Simulation summary

Crystal, System, Functional, Remark, ΔE of reaction with adsorbates at infinite separation [eV]
surface step CH₂CHCHO* + O* → CH₂CHCO* + OH* on the (0001) face of ruthenium, -, optB88-vdW//rev-vdW-DF2, not checked against measurements, 0.45
BH₃* + Cl* → BH₂* + HCl* over Mo(110) at an Cl precoverage of 5.3 per nm², surface cell area 1.12 nm², r2SCAN+rVV10//rev-vdW-DF2, "not checked against measurements; the layer rearranges into a higher form than its reference, and a lower one may exist; an adsorbed state may be short-lived", 1.73